Simulation summary

crystal  symmetry  case  functional  remark  result
gaseous SiCl(OEt)  -  name: chloro(ethoxo)silicon  binary-encounter-Bethe (BEB) theory on G0W0 levels//ωB97X-D3(BJ)  this method missed its lab check  maximum of the total ionization cross section σ_ion(E) for electron collisions 14.0 Å²
wurtzite AlN  P63mc, #186  Sc_Al center, neutral charge state  HSE06 (partly with r2SCAN force constants) + T-matrix  not checked against measurements  lowest phonon resonance frequency (sharp or broad resonance) in the scattering phase shifts 5.5 THz